monoclinic ZrO2 in No. 14, (v_{Zr} + v_{O}) complex, charge -3, spin 1/2, on the O site with 3 Zr at a mean 2.09 Å, about C1 symmetry, nucleus: Zr with 6 O at 2.05 to 2.27 Å, 3.43 Å from the atom with the most spin by DD-PBE0 on HSE06 geometries (remark: not checked against measurements) => quadrupolar coupling constant of ⁹¹Zr -49.5 MHz